Calculated properties

Crystal	Space group	Theory	Volume [Å^3/atom]
intermetallic La₅Sn₂	#15	r²SCAN	33.7
CuHg₂TeO₆	#12	r2SCAN+U	12.4